Calculated properties

A surface Zn atom (bonded to 3 O, and to N of the adsorbate; 1.2 Å below the adsorbate-free surface's top heavy atom; one of 2 alike) beside the adsorbed product of the step O-H* + Sn(tBu)(NMe2)3 → O-Sn(tBu)(NMe2)2* + HNMe2 on hydroxylated wurtzite ZnO(0001) (5.6 bridging OH/nm²) (θ = 0.92 nm⁻²) was studied in r2SCAN+rVV10 (remark: the slab has an unscreened polarization field; the product may have lower forms), where its distance from Zn to its nearest bonded O neighbour equals 1.97 Å, its length of the longest zinc–oxygen bond equals 1.99 Å and its r(Zn_surf–N_ads) equals 2.07 Å. A surface Zn atom (bonded to 4 O; 2.6 Å below the adsorbate-free surface's top heavy atom) beside intact adsorbed (3-dimethylaminopropyl)dimethylindium on a-InGaZnO₄ (6.9 OH/nm²) (θ = 0.86 nm⁻²) was studied in r2SCAN+rVV10 (remark: one small patch, and a learned potential made the glass; the surface is metastable, as it has a lower form; partly dissociated, with a bond stretched by over 18%; a bond of the surface opens), where its distance from Zn to its nearest bonded O neighbour equals 1.88 Å and its length of the longest zinc–oxygen bond equals 2.02 Å.